[HSE06-D3(BJ)//r2SCAN+rVV10 with a ωB97M-V cluster correction] Ge(111) surface with each topmost Ge atom bonded to one Cl atom, etch step (*Ge)3GeCl + NH3(g) → (*Ge)3Ge(NH2) + HCl(g) (NH3 replacing Cl), 1.25 nm² surface cell (remark: not checked against measurements): adsorption energy before reaction (negative if bound) = -0.12 eV
[RPBE] isolated Co adatom on Ru(0001) whose top layer contains Ni at a fraction of 1/4 (remark: not checked against measurements; the added element's arrangement is assumed): hopping diffusion barrier in the easiest direction = 0.427 eV
[RPBE on r2SCAN geometries] copper dialuminide (CuAl2) (space group No. 140), silicon diffusion by exchange with a vacancy, occupying the Al lattice site, associated with a missing Al atom (remark: the same calculation in r2SCAN missed its lab check; an upper bound): activation energy of diffusion at a fixed vacancy concentration = 0.64 eV
[PBEsol ΔSCF on r2SCAN+rVV10 geometries] SiO2(101) (α-cristobalite, single SiOH: 4.9 nm⁻²), Al atom (bonded to O and 2 C, and to O of the surface) of intact adsorbed AlMe2(OiPr), at a coverage of 0.61/nm² (remark: its lab check passed, but had no case like this; its calibration, in a metal, may not carry over): core-level Al 2p3/2 binding energy (from the vacuum level of the adsorbate-free surface, calibrated to one measured line) = 78.78 eV
[r2SCAN+rVV10] lanthanum- and gadolinium-doped Pca2_1 HfO2 with the two dopants on 3.12% and 3.12% of the cation sites respectively and 1.56% of the O sites vacant for charge compensation, no applied stress, one SQS realization with cell contents Hf30LaGdO63 (remark: not checked against measurements): lattice constant a = 5.254 Å, lattice constant b = 5.036 Å, lattice constant c = 5.080 Å
[r2SCAN+rVV10] PSG with a 1:8 P:Si atomic ratio (modeled as Si32P4O74), reaction P-O + H2 → P-H + H-O of one molecule with one P-O bond, at one 1.58 Å bond picked for a low transition state, with the attacked P bonded to 4 O, and the leaving O to 1 P and 1 Si at an angle of 143° to the bond, with the molecule beside it, before it reacts (remark: the glass is a bond-switching model): distance from the attacked P to the leaving O = 1.58 Å, distance from the attacked P to the molecule's attacking H = 3.83 Å, distance from the molecule's attacking H to the transferred H = 0.75 Å, distance from the leaving O to the transferred H = 4.32 Å
[PBEsol on HSE06 geometries] monoclinic hafnium(IV) oxide, nitrogen–nitrogen defect pair (N_{i}–N_{i}), charge -1, spin 1/2, about Ci symmetry, nucleus: O with 4 Hf at 2.13 to 2.35 Å, 2.57 Å from the atom with the most spin, mean of 2 alike: isotropic ¹⁷O hyperfine coupling a = -0.96 MHz, axial ¹⁷O hyperfine coupling b (A∥ = a + 2b) = -0.60 MHz, quadrupole coupling eQVzz/h of ¹⁷O = 0.42 MHz, net spin on the atom (in its Voronoi cell) = 0.003 electrons
[HSE06-D3(BJ)//r2SCAN+rVV10] adsorbate-free GaN(10-10), reaction Al(CH3)3(g) → Al(CH3)2* + CH3* (dissociative adsorption; Al(CH3)2 goes to the N atom and CH3 to the Ga atom) at two top atoms that surface each other across a trough (bare Ga and bare N), 1.32 nm² surface cell (remark: r2SCAN+rVV10 missed its lab check on barriers): activation barrier (from the adsorbed state) = 0.08 eV, transition-state energy (relative to the separated reactants) = -2.20 eV, reverse barrier = 0.40 eV
[r2SCAN+rVV10] 0.5 ML O(3-fold hollow)/Mo(110)-(2×1), C atom (bonded to 3 H and C) of intact adsorbed MeCHO, at a coverage of 0.89/nm²: bond length C-H = 1.09 Å, bond length C-C = 1.51 Å, height above the adsorbate-free surface's top heavy atom = 2.1 Å
[PBEsol on r2SCAN geometries] carborundum (SiC) (space group No. 186), stacking fault with Zhdanov notation (2,3) on (0001), 6H polytype, Zhdanov notation read towards the Si face (remark: not checked against measurements): fault energy = -1.3 mJ/m²
[optB88-vdW//r2SCAN+rVV10] bare W(110), reaction BuNH2 → C4H10N* + H* (by C-H scission; BuNH2 = butylamine), 1.13 nm² cell (remark: not checked against measurements): reaction energy (from the separated reactants to the adsorbed products, with the surface annealed) = -1.98 eV
[scalar-relativistic r2SCAN] isolated neutral C–Ar atom pair, lowest-energy electronic state found: energy of the next electron configuration found above the lowest (0.1 Å apart) = 0.09 eV, energy of the next electron configuration found above the lowest (0.15 Å apart) = 0.63 eV, energy of the next electron configuration found above the lowest (0.2 Å apart) = 0.69 eV, energy of the next electron configuration found above the lowest (0.6 Å apart) = 0.17 eV, energy of the next electron configuration found above the lowest (2.4 Å apart) = 0.70 eV